Computed values

According to DFT (PBE), the point defect N_{O} (next to 2 Ir and 1 Ru) in orthorhombic TiRuIr2O8 (Pmmm) (1 out of 16) has a D(E) averaged from about 0.4 eV below to about 0.4 eV above E_F of 0.501 states/eV per atom. According to DFT (PBEsol), the point defect B_{C} (site 2 of 3) in monoclinic Mo6C5 (C2/m) (1 out of 15) has a D(E) averaged from about 0.4 eV below to about 0.4 eV above E_F of 0.564 states/eV per atom. At the DFT-LDA level, hexagonal TaWMo2S8 (P-6m2) (remark: doubtful) shows a D(E) averaged from about 0.4 eV below to about 0.4 eV above E_F of 0.176 states/eV per atom. According to DFT (PBE), trigonal ZnAl2 (P-3m1) (-3% biaxial epitaxial strain on (0001), i.e. {111} referred to the cubic parent cell) has a D(E) averaged from about 0.4 eV below to about 0.4 eV above E_F of 0.357 states/eV per atom. At the r2SCAN+SOC level, tetragonal Sr2SnSbP2 (P4mm) (remark: doubtful) shows a D(E) averaged from about 0.4 eV below to about 0.4 eV above E_F of 0.237 states/eV per atom. At the rVV10 level, the point defect W_{Mo} (site 3 of 4) in monoclinic Mo4Se3Te5 (Pm) (1 out of 8) shows a D(E) averaged from about 0.4 eV below to about 0.4 eV above E_F of 0.362 states/eV per atom. According to DFT (PBEsol), the point defect Hf_{Zr} in tetragonal Zr2N (P42/mnm) (1 out of 16) has a D(E) averaged from about 0.4 eV below to about 0.4 eV above E_F of 0.505 states/eV per atom. According to DFT (PBE), Y substituting for La in LaRu3B2 (P6/mmm) (16.7% Y) has a D(E) averaged from about 0.4 eV below to about 0.4 eV above E_F of 0.723 states/eV per atom. At the DFT (PBE) level, the (0 1 0) orthorhombic TiSe surface (Pnma) (6.8 Å slab) shows a D(E) averaged from about 0.4 eV below to about 0.4 eV above E_F of 0.946 states/eV per atom. According to MS2, the neutral point defect v_{Tl} in cubic Li3TlTe3 (Pm-3m) (28-atom host supercell) has a D(E) averaged from about 0.4 eV below to about 0.4 eV above E_F of 0.402 states/eV per atom. At the PBE+D3(BJ) level, the point defect As_{Sn} in trigonal GeSiCSn (P3m1) (1 out of 9) shows a D(E) averaged from about 0.4 eV below to about 0.4 eV above E_F of 0.120 states/eV per atom. At the DFT-LDA level, a neutral Ge-on-Sn antisite (4-fold site) in Sn2Si3C2Ge3 (Cm) (30-atom cell) shows a D(E) averaged from about 0.4 eV below to about 0.4 eV above E_F of 0.154 states/eV per atom.